First-principles data

Crystal & Space group & System & Method & Remark & Surface energy per unit area [J m-2] & measured \\
\hline
bcc Fe(110) & - & 9.8 Å film & MACE-MPA-0 (machine-learned potential) & - & 2.3 & Fe (Im-3m): mean surface energy = 1.95 J/m² \\
K$_{2}$Se$_{3}$(110) & Cmc2$_{1}$ & 17.9 Å film & WC & doubtful: it includes the strain energy of another functional's geometry & 0.2 & - \\
C49 HfSi2 & Cmcm & (110) surface, 3.6 Å film & PW91 & doubtful: it includes the strain energy of another functional's geometry & 2.0 & - \\
GaGeMn(001) & P4/nmm & 11.7 Å film & PBE & - & 1.1 & - \\
GaLuO$_{3}$(11$\bar{2}$0) & R3c & 8.1 Å film & r2SCAN+D3(BJ) & doubtful: it includes the strain energy of another functional's geometry & 1.6 & - \\
wurtzite GaSb(10$\bar{1}$0) & P6$_{3}$mc & 3.7 Å film & PBEsol & - & 0.4 & - \\
bcc In(111) & - & 5.5 Å film & r2SCAN+rVV10 & doubtful: it includes the strain energy of another functional's geometry & 0.5 & In (I4/mmm): mean surface energy = 0.63 J/m² (generally measured just below melting point) \\
C49 TiSi2 & Cmcm & (001) surface, 9.0 Å film & LDA & doubtful: it includes the strain energy of another functional's geometry & 2.0 & - \\